Simulation summary

Task: estimate the DFT-LDA result for the point defect P_S (site 2 of 4) in trigonal InGa3S4 (space group P3m1, no. 156) (1/16 substitution) (remark: doubtful: it includes the strain energy of another functional's geometry).
Answer: substitution energy 1.84 eV

Task: estimate the rVV10 result for the point defect Pb_Sb in triclinic Bi3SbSeTe5 (space group P1, no. 1) (1/4 substitution).
Answer: substitution energy -0.15 eV